(100) Ni2La3Ge2 surface (Pbcm, #57), non-spin-polarized
functional: PBEsol
work function Φ: 2.9 eV

Nb3O (R-3c), (10-11) surface
functional: r2SCAN
work function Φ: 3.6 eV

(130) GaZr3O surface (Cmcm, #63)
functional: r2SCAN
work function Φ: 3.8 eV

Mg3InN (Pm-3m), (310) surface
functional: r2SCAN
work function Φ: 3.6 eV

(20-1) Ru2O5 surface (C2/c, #15)
functional: r2SCAN
work function Φ: 6.5 eV

(20-3) Pd5P surface (C2/m, #12)
functional: r2SCAN
work function Φ: 5.0 eV

(210) CsCl-type AlSc surface
functional: r2SCAN
work function Φ: 3.6 eV

(001) Sn3Os2 surface (P-4c2, #116)
functional: r2SCAN
work function Φ: 4.5 eV

Co3Si (P63/mmc), (10-10) surface, no spin
functional: PBEsol
work function Φ: 4.9 eV

(102) GaTa5B2 surface (I4/mcm, #140)
functional: r2SCAN
work function Φ: 4.3 eV

(105) Ir2ScB2 surface (I4/mmm, #139)
functional: r2SCAN
work function Φ: 3.8 eV

(021) HgZr3O surface (Cmcm, #63)
functional: r2SCAN
work function Φ: 4.1 eV

(211) cubic perovskite NbBaO3 surface (Pm-3m, #221)
functional: r2SCAN
work function Φ: 2.5 eV

(105) Ti4ScN5 surface (Immm, #71)
functional: r2SCAN
work function Φ: 2.5 eV

(11-20) CuCo2Ge2 surface (P3m1, #156)
functional: r2SCAN
work function Φ: 4.7 eV

(312) CuAl2-type Sn2Fe surface
functional: r2SCAN
work function Φ: 4.2 eV

(100) Bi2PdNiSr surface (P21/m, #11), non-spin-polarized
functional: r2SCAN
work function Φ: 3.8 eV

nickeline (NiAs), (10-10) slab, non-spin-polarized
functional: r2SCAN+rVV10
work function Φ: 5.0 eV

(10-11) Pd4SrSi surface (P6/mmm, #191)
functional: r2SCAN
work function Φ: 3.6 eV

(100) GaIrTi6 surface (Pm-3, #200)
functional: r2SCAN
work function Φ: 3.8 eV

(20-1) Ru2Mo surface (C2/m, #12)
functional: r2SCAN
work function Φ: 4.8 eV

(221) AlTa6Sb surface (Pm-3, #200)
functional: r2SCAN
work function Φ: 3.9 eV

K2NiF4-type Ba2RuO4 (I4/mmm), (001) surface
functional: r2SCAN
work function Φ: 1.8 eV

(100) Al3Mn4 surface (C2/m, #12)
functional: r2SCAN
work function Φ: 4.2 eV